Calculated properties

Ca3In2Si4 (C2/m); DFT-r2SCAN; mean Bader basin volume (Ca): 14.9 Å³; mean Bader basin volume (In): 24.2 Å³; mean Bader basin volume (Si): 29.3 Å³
SrNb5O8 (P4/m); DFT-r2SCAN; mean Bader basin volume (Sr): 17.3 Å³; mean Bader basin volume (Nb): 11.8 Å³; mean Bader basin volume (O): 12.6 Å³
BaThAs2 (R-3m); r2SCAN+rVV10; mean Bader basin volume (Ba): 28.4 Å³; mean Bader basin volume (Th): 23.8 Å³; mean Bader basin volume (As): 37.2 Å³
monoclinic zinc diarsenide; DFT-r2SCAN; mean Bader basin volume (Zn): 16.6 Å³; mean Bader basin volume (As): 26.6 Å³